crystal, symmetry, system, method, remark, computed band-gap energy [eV], measured
TeSe₂, C2/m, -, GW (G0W0 from r2SCAN), -, 0.6, -
Ti₃MoN₂, C2/m, "(100) facet, 12.7 Å film", DFT-PBEsol, -, 0.0, -
Mg2NF, I41/amd, "(001) surface, 7.5 Å film", HSE12s, -, 2.9, -
Ge₂SeTe, R3m, "(112̄0) facet, 4.1 Å film", GW (G0W0 from r2SCAN), -, 1.9, -
Tl₄InI₅, Immm, "(010) facet, 6.9 Å film", r2SCAN+rVV10, -, 2.8, -
Ti₃Pt₅, P4/mmm, "(110) facet, 11.7 Å film", hybrid DFT (HSE06), -, 0.0, -
Pt₂AuAg₈, C2/m, "(100) facet, 21.0 Å film", v2-sregTM, -, 0.0, -
CuIrS₂, R3̄m, "(112̄0) facet, 14.3 Å film", HSE12s, -, 1.2, -
Y6GaAs2, P-62m, -, r2SCAN+SOC, -, 0.0, -
Mg₄AgGa₅, P4/mmm, "(101) facet, 8.9 Å film", r2SCAN+SOC, -, 0.0, -
Ti3MoAl2, P-3m1, "(10-10) surface, 3.9 Å film", hybrid DFT (HSE06), -, 0.0, -
NiZrP₂, P4/nmm, -, DFT-PBEsol, -, 0.0, -
HfSTe, P2/m, -, DFT (LDA), -, 0.0, -
CsLiHgF₆, P312, "(112̄0) facet, 5.5 Å film", DFT (LDA), "doubtful: the cells may differ in a second way, such as a distortion that only some of them made, so their differences needn't come from the stated change", 0.6, -
La₃In₂Ga, P3̄m1, "(101̄0) facet, 4.7 Å film", DFT-PBEsol, -, 0.0, -
BaCu₂P₂, P4/nmm, -, vdW-DF-cx, -, 0.0, -
V₂CrS₆, C2/m, "nanosheet, 1 layer", PBEsol+DMFT, -, 0.0, -
WCrB, Pnma, -, DFT (LDA), -, 0.0, -
Y₃PdIn₅, P6̄2m, -, hybrid DFT (HSE06), -, 0.0, -
D019 TiCo₃, -, "(0001) facet, 8.2 Å film", DFT-PBEsol, -, 0.0, -
SnGe, P6₃mc, "(101̄0) facet, 3.7 Å film, hydrogen-capped", HSE12s, -, 1.9, -
Sc₃HfC₂S₂, P3m1, -, hybrid DFT (HSE06), -, 0.0, -
In₄GaTe₅, Immm, "(100) facet, 8.6 Å film", hybrid DFT (HSE06), -, 0.0, -
HfZr₂, P6/mmm, "(101̄0) facet, 4.3 Å film", hybrid DFT (HSE06), -, 0.0, "bulk HfZr2 (phase not stated): band gap 0 eV (a metal, no gap)"
Mg₂ZrO₄, C2/m, "(010) facet, 6.6 Å film", DFT-PBEsol, -, 3.2, -
magnesium sesquicarbide (Mg₂C₃), Pnnm, -, AM05, -, 1.6, -
TiAlPt₁₀P₂, I4/mmm, -, DFT (r2SCAN), -, 0.0, -
WRu3, I4/mmm, "(100) surface, 5.7 Å film", hybrid DFT (HSE06), -, 0.0, -
GdCd₃, P6₃/mmc, "(0001) facet, 4.9 Å film", hybrid DFT (HSE06), -, 0.0, -
In₃GaN₄, R3̄m, -, optPBE-vdW, -, 0.3, -
CaAuGa, -, "(100)-cut slab, about 8 Å thick (on the ordered crystal's own axes), with Ba for the outermost Ca", hybrid DFT (HSE06), -, 0.0, -
ZrInAl₂, I4̄m2, -, hybrid DFT (HSE06), -, 0.0, -